* CaPt5 [P6/mmm]: PBEsol (remark: not checked against measurements) ballistic conductance per area (across the (0001) plane) 0.729 ×10¹⁵ S/m², ballistic conductance per area (across the (10-10) plane) 0.526 ×10¹⁵ S/m², ballistic conductance per area (across the (11-20) plane) 0.538 ×10¹⁵ S/m², ballistic conductance per area (across the (10-11) plane) 0.717 ×10¹⁵ S/m², ballistic conductance per area (mean over all planes) 0.652 ×10¹⁵ S/m²
* substrate-free Hf0.5Zr0.5O2 film 6 cation layers thick, cut parallel to the (110) plane of the tetragonal P42/nmc crystal, indexed on a 3.6 × 3.6 × 5.2 Å cell, Hf and Zr in alternate planes, at +3% biaxial strain, bare, held to its symmetry: PBEsol on r2SCAN+rVV10 geometries (remark: not checked against measurements) energy of the equally strained crystal that it was cut from relative to the bulk monoclinic (P21/c) phase without strain 185.8 meV per cation
* gas-phase dissociative electron attachment e⁻ + SeMe(iPr) → Se(iPr) + CH3⁻: r2SCAN-D4//ωB97X-D3(BJ) (remark: not checked against measurements) thermochemical threshold energy at 0 K 2.59 eV
* wurtzite ZnO with 8.33% Na and 8.33% Al on the cation sublattice, no applied stress, one SQS realization with cell contents Zn40Na4Al4O48: PBEsol (remark: not checked against measurements) lattice constant a 3.243 Å, lattice constant c 5.216 Å
* the bcc Mo(110) / 12.5 N atoms per nm² / bcc Mo(110) junction, listed from the bottom up, close-packed rows parallel: PBEsol (remark: the same calculation in r2SCAN missed its lab check; an idealized interface) work of separation (at the weakest cut) 3.61 J/m²
* tantalum carbide [Fm-3m], Co diffusing by the vacancy mechanism, substitutional on the C site, paired with V_C: r2SCAN Bader charge of Co (at the transition state) -1.11 e, magnetic moment of Co (at the transition state) 0.0 μB, relaxation volume (at the transition state) 10.7 Å³, shortest Co-C distance (at the transition state) 1.94 Å, shortest Co-Ta distance (at the transition state) 2.31 Å
* Ti2CN [I4_1/amd], Ag diffusing by the vacancy mechanism, ordered-alloy cell, substitutional defect at Ti as a complex with a Ti monovacancy: RPBE on r2SCAN geometries (remark: the same calculation in r2SCAN missed its lab check) activation energy of diffusion at a fixed vacancy concentration 3.29 eV
* Cu(111) under 3% of biaxial tension: PBEsol work function 4.82 eV
* a-Si3N4 (4.3 F nm⁻², 4.3 NH nm⁻²), etch step (*N)3SiF + HF(g) → (*N)2SiF2 + *NH (HF breaking the Si-N back bond), at the Si atom initially bonded to one F (1.58 Å) and three N (1.73, 1.77, 1.80 Å), 1.80 Å bond cleaved, 1.16 nm² surface cell: r2SCAN+rVV10 (remark: one patch of a glass that a learned potential made; one site of one small amorphous model; the surface is metastable, as it has a lower form) Hirshfeld charge of the reacting Si atom (at the transition state) 0.53 e, Hirshfeld charge of the reacting F atom (at the transition state) -0.16 e, Hirshfeld charge of the reacting H atom (at the transition state) 0.09 e
* gas-phase dissociative ionization e⁻ + Ta(OEt)2 → Ta(OEt)⁺ + OEt + 2 e⁻: PBE0-D3(BJ)//ωB97X-D3(BJ) (remark: not checked against measurements; a ground state's spin is unsure; a structure keeps a stray imaginary mode) thermochemical threshold energy at 0 K 11.46 eV
* an isolated pair of neutral Li and Pt atoms, lowest electronic state found, head-on collision, by centre-of-mass energy: scalar-relativistic Hartree-Fock (remark: not checked against measurements; lacks spin-orbit coupling, which matters here) distance of closest approach (at 1 eV) 1.668 Å, distance of closest approach (at 3 eV) 1.531 Å, distance of closest approach (at 10 eV) 1.238 Å, distance of closest approach (at 30 eV) 0.993 Å, distance of closest approach (at 100 eV) 0.745 Å
* amorphous multicomponent oxide with In, Ga and Zn cations in a mole ratio of 3:1:2, Zn atom (neighbours O at 1.96, 1.97 and 1.99 Å; H at 1.70 Å; nearest metal Ga at 2.98 Å; 1.7 Å from the defect) at an O vacancy holding two H (charge +2; as one H on metal and a hydroxyl; the missing O was bonded to 1 In, 1 Ga and 2 Zn; nearest metals Zn at 1.7 Å, Ga at 2.0 Å, Zn at 2.1 Å, In at 3.0 Å and Ga at 3.4 Å): HSE06 ΔSCF on r2SCAN geometries (remark: not checked against measurements; a learned potential made the glass; includes a lasting rearrangement of the glass; without the cell's charged background, about 0.2 eV higher per unit of positive charge) core-level Zn 2p binding-energy shift (relative to its element's mean in the defect-free film) 0.63 eV
* gas-phase BF(OH)2 fragmentation yielding BF(OH) and OH: B2GP-PLYP-D3(BJ)//ωB97X-D3(BJ) (remark: not checked against measurements) bond dissociation energy at 0 K 6.28 eV
* pristine (100) surface of TiN, reaction Ru(PhEt)(Et-chd) → Ru(PhEt)* + Et-chd* (Ru(PhEt)(Et-chd) = (1-ethyl-1,4-cyclohexadiene)(ethylbenzene)ruthenium) at a full inhibitor layer of bis(dimethylamino)dimethylsilane (bound by SiMe2(NMe2)2 → SiC4H12N* + C2H6N*; 1.1 per nm²), surface cell area 1.78 nm²: rev-vdW-DF2//r2SCAN+rVV10 (remark: not checked against measurements; a spectator ligand has slipped on or left its metal; a structure isn't fully relaxed; from a constrained structure, not a true saddle; its electronic state is in doubt) activation barrier (from the adsorbed state) 2.93 eV
* MoCo2B4 [Immm], r2SCAN-relaxed structure, a < b < c: PBEsol product ρλ of resistivity and mean free path (constant mean free path, along a) 13.7 ×10⁻¹⁶ Ω m², product ρλ of resistivity and mean free path (constant mean free path, along b) 11.6 ×10⁻¹⁶ Ω m², product ρλ of resistivity and mean free path (constant mean free path, along c) 21.6 ×10⁻¹⁶ Ω m², product ρλ of resistivity and mean free path (constant mean free path, from the conductivity's mean over directions) 14.6 ×10⁻¹⁶ Ω m²
* bilayer of WSSe (S-W-Se from the bottom) on WSe2 midway between AbA BaB and AbA CbC stacking, stacking listed bottom to top, anions in uppercase, layers strained to a common in-plane lattice constant: LDA (remark: not checked against measurements) energy relative to AbA BaB stacking 28.98 meV per unit cell, interlayer spacing between the facing atomic planes 3.163 Å, electrostatic potential step (vacuum above minus below) 600.5 mV
* interfacial Ag in the Cu(111)/Ta-TaN(0001) coincidence interface (Ta-terminated TaN, WC structure type), A = 0.66 nm² per solute, coincidence lattice of 4:3 surface meshes, azimuthal rotation 30°, TaN strained by -0.6% and -0.6%: r2SCAN (remark: this method missed its lab check; an idealized interface, with no sites tried inside the TaN; the host has moments that may be an artifact; the conductor would break within itself first) Rice-Wang change in the work of separation per solute atom (negative if embrittling) (solute on the Cu fracture surface) -0.56 eV, change in the work of separation per area (solute on the Cu fracture surface) -0.14 J/m²
* hcp Ru(0001) / about 10 Å of melt-quenched Ta / hcp Ru(0001) junction, 3 small samples averaged, order bottom to top, close-packed directions aligned: r2SCAN + Landauer transport (remark: this method missed its lab check on sharp joins of pure metals; a learned potential made the glass) specific resistance 2.14 fΩ m²
* a-SiO2 (4.1 OH/nm²), reaction MoOF4 → MoOF3* + F* at a full inhibitor layer of bis(dimethylamino)dimethylsilane (bound by SiMe2(NMe2)2 + H* → SiC4H12N* + C2H7N; 2.1 per nm²), 1.45 nm² supercell, gas pressure 10 Pa: transition-state theory on optB88-vdW//r2SCAN+rVV10 (remark: not checked against measurements; a product has no bond to the surface, and might desorb; from a constrained structure, not a true saddle; one patch of a glass that a learned potential made; the product can fall back, so it assumes a further step that takes 1 s; the slab has a lower form; with estimated vibrations) log10 of the net rate per site in s⁻¹, ignoring competing reactions (250 °C) -6.9, log10 of the net rate per site in s⁻¹, ignoring competing reactions (400 °C) -8.0, log10 of the net rate per site in s⁻¹, ignoring competing reactions (550 °C) -9.0
* wurtzite AlN with Ca on 8.33% of the cation sites and Ti on 8.33% of the cation sites, (0001) film at +3% biaxial strain, one quasi-random Al40Ca4Ti4N48 cell, single domain: r2SCAN+rVV10 clamped-ion piezoelectric constant e33 -0.33 C/m², internal-strain part of the piezoelectric constant e33 2.80 C/m², clamped-ion elastic constant C33 375 GPa
* polar orthorhombic (Pca21) Hf0.5Zr0.5O2 with Ga on 12.5% of the cation sites and Ta on 12.5% of the cation sites, stress-free, one quasi-random Hf12Zr12Ga4Ta4O64 cell: HSE06 (remark: the polar phase is strongly distorted) mean static permittivity (at fixed strain) 33.3, static permittivity along the long axis a (at fixed strain) 18.7, static permittivity along b (at fixed strain) 36.3, static permittivity along the polar axis c (at fixed strain) 45.0
* wurtzite Al0.67Sc0.33N with Mg on 2.08% of the cation sites and Hf on 2.08% of the cation sites, stress-free, one quasi-random Al30Sc16HfMgN48 cell: r2SCAN+rVV10 (remark: this method missed its lab check) electromechanical coupling kt² 22.5 %
* amorphous HfO2 on monolayer MoS2, O atom (bonded to 4 Hf at 2.09 to 2.71 Å; 2.7 Å from the defect's centre; 3.4 Å into the amorphous HfO2 from the interface) at an O dangling bond (backed by one Hf) (charge -1; 2.0 Å into the amorphous HfO2 from the interface) in a stack: PBEsol ΔSCF on HSE06+D3(BJ) geometries (remark: atoms' shifts narrowly missed their lab check; one small model of the interface) core-level O 1s binding-energy shift (relative to the same atom without the defect) -0.22 eV, initial-state part of the O 1s shift (relative to the same atom without the defect) -0.20 eV, final-state (screening) part of the O 1s shift (relative to the same atom without the defect) -0.02 eV
* zinc-blende boron arsenide, Sn at the As position (SnAs): HSE06 (remark: this charge state isn't settled) distance from the Sn atom to its nearest neighbour, B (charge +1) 2.17 Å, displacement of the Sn atom from the lattice site (charge +1) 0.05 Å
* MgO [Fm-3m], vacancy of Mg, charge -2, atom: O with 5 Mg at 1.98 to 2.05 Å, 2.2 Å from the defect: PBEsol ΔSCF on r2SCAN geometries (remark: such values missed their lab check) core-level O 1s binding-energy shift (relative to the perfect crystal) -1.43 eV
* amorphous multicomponent oxide with In, Ga and Zn cations in a mole ratio of 1:1:2, O atom (bonded to 4 Zn at 1.89 to 2.10 Å), pristine structure from quench run 6: HSE06 on r2SCAN geometries (remark: such values missed their lab check; a learned potential made the glass) quadrupole coupling C_Q of ¹⁷O -2.19 MHz
* IGZO [P2/m], Li–F defect pair (LiZn–FO), no cation disorder, lowest-energy defect geometry at each charge: HSE06 (remark: the supercell may bias an open shell's anisotropy; not checked against measurements) change in formation energy at a hydrostatic volume change of -1.5% (charge +1, Fermi level at the valence band top) 25 meV, change in formation energy at a hydrostatic volume change of +1.5% (charge +1, Fermi level at the valence band top) -37 meV, change in formation energy at +2% biaxial strain in the (001) plane (charge +1, Fermi level at the valence band top) -30 meV, change in formation energy at -1% strain under uniaxial stress along [100] (charge +1, Fermi level at the valence band top) 9 meV, change in formation energy at +1% strain under uniaxial stress along [100] (charge +1, Fermi level at the valence band top) -11 meV
* silicon-I, Tc interstitial defect (Tc(i)), charge 0, spin 1/2, about D2d symmetry, nucleus: Si with 4 Si at 2.35 to 2.39 Å and 1 Tc at 2.74 Å, 2.74 Å from the atom with the most spin, mean of 4 alike: r2SCAN on HSE06 geometries (remark: sensitive to the k-mesh; the isotropic part lacks core polarization) isotropic ²⁹Si hyperfine coupling a 16.6 MHz, axial ²⁹Si hyperfine coupling b (A∥ = a + 2b) -0.71 MHz
* gas-phase reaction Ba(acac)2 → Ba(acac) + acac, acac: acetylacetonato: CCSD(T)//PBE0-D3(BJ) (remark: not checked against measurements) bond dissociation enthalpy at 298 K 468.0 kJ/mol
* Au [Fm-3m], W on Au's site: r2SCAN (remark: the same calculation in PBEsol missed its lab check) relaxation volume -0.7 Å³, slope of the formation energy with tensile biaxial strain in the (111) plane 4 meV/%, slope of the formation energy with tensile strain under uniaxial stress along [100] 0 meV/%
* biaxially strained (−3.0%) clean Ge(001)-(2×1), reaction SiH3CH3(g) → SiH2CH3* + H* (dissociative adsorption) at the two atoms of one dimer (bare Ge and bare Ge), 2.41 nm² supercell: HSE06-D3(BJ)//r2SCAN+rVV10 (remark: not checked against measurements) adsorption energy before reaction (negative if bound) -0.62 eV, reaction energy (from the separated reactants to the product) -1.69 eV
* ferroelectric orthorhombic hafnium oxide, Mo at the Hf position (MoHf): r2SCAN Bader charge of the Mo atom (defect charge +2) 2.87 e, Bader charge of the Mo atom (defect charge +1) 2.62 e, Bader charge of the Mo atom (defect charge 0) 2.32 e, Bader charge of the Mo atom (defect charge -1) 1.94 e, Bader charge of the Mo atom (defect charge -2) 1.56 e, Bader charge of the Mo atom (defect charge -3) 1.17 e